According to r²SCAN, a neutral missing Al atom (VAl) in hexagonal La3NiAlS7 (#173) (under aluminum-rich conditions) has a unrelaxed formation energy of 7.17 eV and a change of net moment of 1 μB.